With PBEsol, we obtain for tetragonal HfMoN2 in P4/mmm (at the lattice parameters of TiMoN2) a density of states within about 0.2 eV of the Fermi energy of 0.536 states/eV per atom and a mean Fermi speed of 5.760 10⁵ m/s.

Calculations on tetragonal Ca2MnMoO6 in I4/m with MS0 (remark: doubtful) yield a density of states within about 0.2 eV of the Fermi energy of 0.286 states/eV per atom, a spin polarisation near the Fermi level of -89.94 % and a max. atomic spin moment ms of 2.068 μ_B.

With r²SCAN+SOC, we obtain for AuSi4Sb2 in C2/m (+2% biaxial strain in the (001) plane) a density of states within about 0.2 eV of the Fermi energy of 0.348 states/eV per atom.

With HSE06, we obtain for trigonal AuPd2SnBi in P3m1 a density of states within about 0.2 eV of the Fermi energy of 0.289 states/eV per atom.

Calculations on rock-salt YS in Fm-3m with rSCAN yield a density of states within about 0.2 eV of the Fermi energy of 0.443 states/eV per atom and a mean Fermi speed of 8.933 10⁵ m/s.

With TM, we obtain for orthorhombic BiSb3S3Te3 in Imm2 (external pressure of 4 GPa) a density of states within about 0.2 eV of the Fermi energy of 0.491 states/eV per atom.

Calculations on tetragonal CaCuZn2Se4 in I-42m with r2SCAN yield a density of states within about 0.2 eV of the Fermi energy of 0.966 states/eV per atom.

Calculations on MnP-type NiSi (shear strain of +3.6% between the [001] and [100] directions) with LAK yield a density of states within about 0.2 eV of the Fermi energy of 0.264 states/eV per atom.